Crystal  System  Method  Remark  Result
first transition state in the aqueous cleavage of the Si-Si bond of SiH2(OH)-SiH2BH3⁻ (a cluster model of boron-doped silicon) by HF  3 further explicit waters, etchant at 1 mol/L, associative path; at this point: Si-F forms and 2 H transfers  B3LYP-D4/C-PCM  -  Si-Si distance (bond to the leaving group) 2.354 Å; magnitude of the imaginary frequency 545 cm-1; Si-F distance (forming bond) 2.183 Å; angle between the forming bond and the bond to the leaving group 83 degrees
N_O defect in a-Ga-Zn-O (Ga/Zn = 1/1)  O site with bonds to Ga (1.84, 1.86 Å) and Zn (1.94 Å) before defect formation, ε_F at the CBM, μ = ½E(N2) and ½E(O2)  HSE06  a learned potential made the glass; not checked against measurements, and a related check on crystals missed; one site in one model  formation energy (charge +1) 5.96 eV; formation energy (charge -1) 3.74 eV
InGaZnO4 in the amorphous state  In atom (bonded to 5 O and 1 H; to 6 O without the defect; 2.25 Å from the defect) at an O vacancy holding one H (charge -1; as H on metal; the missing O was bonded to 3 In and 1 Ga; nearest metals Ga at 1.5 Å, Zn at 1.9 Å, Ga at 2.2 Å, Zn at 3.2 Å and Ga at 3.3 Å)  HSE06 on r2SCAN geometries  such values missed their lab check, which had only other elements; a learned potential made the glass; metals trap two of the electrons, and in HSE06 such forms are almost never as stable as charge +1  quadrupole coupling C_Q of ¹¹⁵In 90 MHz
WCl5 adsorbed at the bare (-111) face of monoclinic HfO2  molecular adsorption, coverage 0.76 nm⁻²  r2SCAN+rVV10  -  shortest bond from adsorbate Cl to surface Hf 2.65 Å; shortest bond from adsorbate W to surface O 1.82 Å; largest change in W-Cl bond length on adsorption 0.282 Å
F_O defect in a-In-Ga-O (In/Ga = 1/5)  O site with bonds to Ga (1.85, 1.86 Å) and In (2.18 Å) before defect formation, ε_F at the CBM, μ = ½E(F2) and ½E(O2)  r2SCAN  a learned potential made the glass; not checked against measurements; one site in one model  formation energy (charge +1) -0.52 eV; formation energy (charge -1) 0.62 eV
single Ni adatom on one-layer WSe2  without surface reaction  r2SCAN+rVV10  this method missed its lab check  binding energy against the free atom (positive if bound) 2.59 eV
hydroxylated α-Al2O3(0001), with 15.3 bridging OH per nm²  band of the bend of CH bonded to two C and Hf (the 2nd highest in wavenumber of 8 such; one mode per cell) at the reacting site after the step O-H* + Hf(MeCp)2Me(OMe) → O-Hf(MeCp)2(OMe)* + CH4, 1.4 nm² cell  r2SCAN+rVV10  the product may have lower forms  share of the named motion in the band 78 %
clean Mo(110) surface  reaction SiH3(NiPr2) → SiH3* + NiPr2* (SiH3(NiPr2) = (diisopropylamino)silane) at a full inhibitor layer of aniline (bound by aniline → C6H6N* + ½ H2; 2.6 per nm²), cell footprint 1.54 nm², gas pressure set to 10 Pa  transition-state theory on rev-vdW-DF2//r2SCAN+rVV10  not checked against measurements; from a constrained structure, not a true saddle; the inhibitors move aside, over an unknown barrier; with estimated vibrations  log10 of the rate constant of the reaction from the adsorbed state in s⁻¹ (250 °C) -33.1
amorphous oxide with a metal composition of In:Ga:Zn = 10:1:1  O atom (bonded to 3 In; 2.93 Å from the defect) at interstitial H (charge -1; as a hydroxyl; nearest metals In at 2.6 Å, Zn at 2.6 Å, In at 2.7 Å, In at 2.8 Å and Zn at 2.9 Å)  HSE06 on r2SCAN geometries  such values missed their lab check; a learned potential made the glass; it may ionize in a larger cell; metals trap two of the electrons, and in HSE06 such forms are almost never as stable as charge +1; the sign means little, as η is near 1  quadrupole coupling C_Q of ¹⁷O 3.42 MHz
C adatom defect in free-standing monolayer WS2 (2H phase)  -  HSE06  the same atoms are lower as another defect; such sites, shapes and spins missed their lab check  height of the C atom above the sheet's outer atomic plane (charge -1) 1.68 Å; Bader charge of the C atom (charge -1) -0.36 e
a free-standing (101) film of 8 cation layers cut from polar orthorhombic (Pca21) Hf0.5Zr0.5O2  polar axis c, Hf and Zr in alternate planes, with 1 H2O taken up on each face and 1 × (H⁺ taken off on the positive face and H⁺ added on the negative face) per 37 Å² cell  one-shot HSE06 on r2SCAN+rVV10 orbitals and geometries  not checked against measurements  surface energy (mean of both faces, relative to the crystal and free H2O at 0 K) 0.85 J/m2; energy relative to the bulk monoclinic (P21/c) phase and free H2O at 0 K 310.3 meV per cation; energy of the crystal that it was cut from relative to the bulk monoclinic (P21/c) phase 66.1 meV per cation; energy change from the bare film (per cell, taking up H2O, negative if favorable) -4.376 eV
amorphous SiO2 after drying, with 1.4 free OH/nm² and exposed, strained Si centers  C atom (bonded to 3 H and C; C-C 1.48 Å) of intact adsorbed acetone, surface coverage 0.69 nm⁻²  PBEsol ΔSCF on r2SCAN+rVV10 geometries  not checked against measurements; one small patch, and a learned potential made the glass; the surface is metastable, as it has a lower form; at best metastable, as a reacted form is lower; less sure, as electrons probably drifted into a level that the hole pulls down  core-level C 1s binding-energy shift (relative to C bonded to 3 H and C in gaseous acetone) 1.33 eV
gas-phase reaction SiH2(NEt2)2 → SiH(NEt2)2 + H  -  a collision-limit estimate on PBE0-D3(BJ)  not checked against measurements  log10 of an upper bound on the high-pressure rate constant in s⁻¹ (200 °C) -23.7; log10 of an upper bound on the high-pressure rate constant in s⁻¹ (300 °C) -16.7; log10 of an upper bound on the high-pressure rate constant in s⁻¹ (400 °C) -11.7
amorphous oxide with a metal composition of In:Ga:Zn = 1:1:2  Zn atom (bonded to 4 O at 1.91 to 2.04 Å), defect-free, melt-quenched sample 5  LAK on r2SCAN geometries  such values missed their lab check; a learned potential made the glass  quadrupole coupling C_Q of ⁶⁷Zn -13.2 MHz
gaseous NbOF3⁻  doublet, anion of: trifluorooxoniobium  ωB97X-D3(BJ)  -  Hirshfeld charge on the Nb atom 0.68 e; Hirshfeld charge on the O atom -0.55 e; least positive Hirshfeld charge on one F atom -0.39 e; most positive Hirshfeld charge on one F atom -0.37 e; Hirshfeld spin population on the Nb atom 0.86; Hirshfeld spin population on the O atom 0.03
GaN:Be (P6_3mc, N_Be = 6.1×10²⁰ cm⁻³, substitutional on 1.39% of the Ga sublattice)  neutral dopants on a regular lattice, r2SCAN cell of the dopant-free crystal, SOC off  LAK on r2SCAN geometries  the same calculation in HSE06 missed its lab check  optical effective mass along c (undoped host with as many holes in rigid bands) 1.55 m_e; optical effective mass perpendicular to c (undoped host with as many holes in rigid bands) 1.46 m_e